First-principles data

Compound, Symmetry, Theory, Density [g/cm³], Energy above competing phases [meV/atom], Cohesive energy [eV/atom]
GaSrS3, "Pbca, #61", r2SCAN meta-GGA, 3.58, 27, 4.13